Simulation summary

ordered LiCaSb0.5As0.5 in Pmm2, No. 25, +2.4% uniaxial strain along [100] by DFT (PBE) → lattice constant a 4.293 Å, lattice constant b 4.433 Å, lattice constant c 7.673 Å, density 3.306 g/cm³, mean distance to the nearest neighbour 2.758 Å, shortest distance from Ca to its first shell of neighbours 3.223 Å